Simulation summary

4H-carborundum, point defect O_{C}, 4H polytype, charge +1, spin 1/2, on the hexagonal site of C, about Cs symmetry, nucleus: C with 4 Si at 1.88 to 1.90 Å, 4.59 Å from the atom with the most spin, mean of 2 alike; HSE06; ¹³C Fermi contact term a 18.4 MHz; dipolar ¹³C hyperfine coupling constant T (A∥ = a_iso + 2T) 0.99 MHz; site spin magnetisation (Voronoi-cell integration) 0.012 electrons; PAW-sphere s spin population of the atom 0.003 electrons; PAW-sphere p spin population of the atom 0.005 electrons